Computed values

Task: estimate the r²SCAN+rVV10//rev-vdW-DF2 result for CHCCHCHC* decomposition to CHCHC* and CHC* over the N-terminated (101̄1) facet of epsilon-TaN (remark: not checked against measurements).
Answer: reaction energy (each species adsorbed separately) -0.31 eV